DFT results

monoclinic Cd₂P₃I (C2/c), (001)-oriented surface, film thickness 14.7 Å | MACE-MPA-0+D3(BJ) (machine-learned potential) | surface energy 0.74 J/m2